Simulation summary

Task: estimate the GFN1-xTB (tight binding) result for zinc blende SiGe (+0.75% biaxial strain parallel to (001)).
Answer: mean atomic volume 23.3 Å^3/atom

Task: estimate the PBE result for TiO2(B) (space group C2/m).
Answer: total-energy difference E − E_Pnma -17.14 meV/atom

Q: What does r²SCAN give for TaNbAl10 (space group P312) (+1.5% biaxial strain in the (0001) plane)?
A: The mean atomic volume is 16.2 Å^3/atom.

Task: estimate the PET-OMat-S (machine-learned potential) result for Ge3C (space group P63mc).
Answer: E_f 0.55 eV per atom